| compound | space group | system | method | remark | result |
|---|---|---|---|---|---|
| ordered Hf0.5Zr0.5O2 | Pc, #7 | F_O–F_O pair, polar orthorhombic phase, Hf and Zr in alternate (001) planes, charge -2, on the O site with 2 Zr at 2.04 to 2.16 Å and 1 Hf at 2.13 Å and the O site with 2 Zr at 2.03 to 2.16 Å and 1 Hf at 2.13 Å, atom: F with 1 Hf at 2.16 Å, 2 Zr at 2.20 to 2.37 Å, 4 O at 2.52 to 2.75 Å and 1 F at 2.53 Å, part of the defect | PBEsol ΔSCF on r²SCAN geometries | such values missed their lab check, which had only other elements | core-level F 1s binding-energy shift (relative to F on O's site at charge +1) -0.72 eV |
| a-Si3N4 with an areal density of 4.3 per nm² for NH2 and 4.3 per nm² for NH | - | reaction N-H* + TiCl4 → N-TiCl3* + HCl at a full inhibitor layer of acetylacetone (enol) (bound by Hacac + NH2* → C5H7O2* + NH3; 3.4 per nm²), less one molecule per cell,, 1.16 nm² surface unit cell, gas-phase pressure of 10 Pa | transition-state theory on ωB97M-V//r²SCAN+rVV10 | not checked against measurements; its edge-sharing tetrahedra may be unusually reactive; one patch of a glass that a learned potential made; the slab has a lower form; with estimated vibrations | Arrhenius activation energy of the reaction from the adsorbed state (250 °C) 1.82 eV; log10 of the rate constant of the reaction from the adsorbed state in s⁻¹ (250 °C) -4.4; log10 of the reverse rate constant in s⁻¹ (250 °C) 11.9; log10 of the reaction probability per collision (250 °C) -12.8 |
| O-vacancy defect near the interface of an amorphous HfO2 film on amorphous InGaZnO4 | - | 0.0 Å into the amorphous HfO2 from interface 1, total charge +2, reaction: H in the O vacancy + H on a nearby anion → the vacancy + H2 | HSE | one path at one site in one model; may include a change elsewhere in the stack; the products have a lower arrangement; not checked against measurements | reverse barrier 0.65 eV; reaction energy (final less initial state) 0.78 eV |
| the gas-phase reaction Cu(hfac)2 → Cu(hfac) + hfac | - | hfac: hexafluoroacetylacetonato | a collision-limit estimate on PBE0-D3(BJ) | not checked against measurements | log10 of an upper bound on the high-pressure rate constant in s⁻¹ (200 °C) -13.9; log10 of an upper bound on the high-pressure rate constant in s⁻¹ (300 °C) -7.7; log10 of an upper bound on the high-pressure rate constant in s⁻¹ (400 °C) -3.3 |
| titanium monoaluminide | P4/mmm, #123 | slip by 1/6[11-2] on the (111) plane, biaxially compressed by 2% in the plane | RPBE on r²SCAN geometries | not checked against measurements | unstable stacking fault energy (relaxed only along the normal) 294 mJ/m²; fault energy after the whole slip (relaxed only along the normal) 191 mJ/m² |
| In-Ga-Zn oxide (amorphous, 4:2:3 metal atomic ratio) | - | In atom (bonded to 5 O and 1 H; to 6 O without the defect; 1.97 Å from the defect) at an O vacancy holding one H (charge +1; as H on metal; the missing O was bonded to 2 In and 1 Ga; nearest metals Ga at 1.7 Å, In at 2.2 Å, In at 2.3 Å, Zn at 2.7 Å and Zn at 3.5 Å) | HSE06 on r²SCAN geometries | such values missed their lab check, which had only other elements; a learned potential made the glass | quadrupole coupling C_Q of ¹¹⁵In 166 MHz |
| gas-phase dissociative electron attachment e⁻ + MoO2(NEtMe) → MoO2 + NEtMe⁻ | - | - | PBE0-D3(BJ)//ωB97X-D3(BJ) | not checked against measurements | thermochemical threshold energy at 0 K 3.31 eV |
| gaseous BCl(NH3) | - | name: amminechloroboron | ωB97X-D3(BJ) | - | zero-point energy 1.127 eV; lowest harmonic wavenumber 70 cm-1; highest harmonic wavenumber 3588 cm-1 |
| the gas-phase dissociative ionization e⁻ + AlH3(NMe3) → AlH3⁺ + NMe3 + 2 e⁻ | - | - | B2GP-PLYP-D3(BJ)//ωB97X-D3(BJ) | not checked against measurements | thermochemical threshold energy at 0 K 11.70 eV |
| rutile germanium oxide | P4_2/mnm, #136 | Vac_Ge, charge -1, spin 1/2, about Cs symmetry, nucleus: Ge with 6 O at 1.77 to 1.96 Å, 3.48 Å from the atom with the most spin, mean of 2 alike | DD-PBE0 on HSE06 geometries | the state is in doubt | quadrupole coupling eQVzz/h of ⁷³Ge 47.4 MHz; net spin on the atom (in its Voronoi cell) 0.001 electrons |
| zircon (ZrSiO4) | - | Y_Zr | r²SCAN with HSE06 band edges + a polaron self-interaction correction | less sure for a partly filled d or f shell; the host's gap may be too narrow; this method missed its lab check | transition level above valence band (0/-1) 0.81 eV; transition level below conduction band (0/-1) 5.64 eV |
| third transition state in the aqueous cleavage of the Si-N bond of Si(NH2)3-NHSi(CH3)3 (a cluster model of SiCN) by water (helped by H3PO4) | - | 3 further explicit waters, etchant at 1 mol/L, associative path; at this point: H transfer | ωB97M-V/SMD//B3LYP-D4 | - | Si-N Wiberg bond order (bond to the leaving group) 0.83; intrinsic atomic orbital charge on the central Si 1.75 e; intrinsic atomic orbital charge on the leaving N -1.16 e |
| melt-quenched amorphous InGaZnO4 (quench rate 270 K/ps) | - | O vacancy holding one H (charge 0; as H on metal; the missing O was bonded to 2 In and 2 Zn; nearest metals Zn at 1.7 Å, Zn at 1.7 Å, In at 2.7 Å, Ga at 3.0 Å and In at 3.2 Å) | HSE06 on r²SCAN geometries | not checked against measurements; a learned potential made the glass; the structure isn't a minimum in HSE06; it may ionize in a larger cell; this form is never the stable one in HSE06 | standard deviation of the whole ESR pattern from In, Ga and H hyperfine splittings 636.9 mT; standard deviation of the whole ESR pattern from In, Ga and H hyperfine splittings (without the nucleus that adds most) 13.4 mT; participation ratio of the spin (as a share of a cell of about 170 atoms) 0.028 |
| In-Ga-Zn oxide (amorphous, 3:1:2 metal atomic ratio) | - | Zn atom (bonded to 5 O; 3.86 Å from the defect) at interstitial H (charge +1; as a hydroxyl; nearest metals Zn at 2.3 Å, Zn at 2.5 Å, Zn at 2.5 Å, In at 2.6 Å and In at 2.7 Å) | r²SCAN | such values missed their lab check; a learned potential made the glass | quadrupole coupling C_Q of ⁶⁷Zn -28.0 MHz; field-gradient asymmetry η 0.35 |
| SiHF3* → SiHF2* + F* on the Si-terminated tetragonal MoSi2(112) surface | - | - | optB88-vdW//rev-vdW-DF2 | not checked against measurements | reaction energy (each species adsorbed separately) -0.81 eV |
| interstitial O at the (101) twin boundary in MnP-type NiSi | - | 0.99 solute atoms per nm² | GGA-PBEsol | not checked against measurements; a lower structure may exist | segregation energy from the same sort of site in bulk NiSi (negative if bound) (most stable site) -1.19 eV |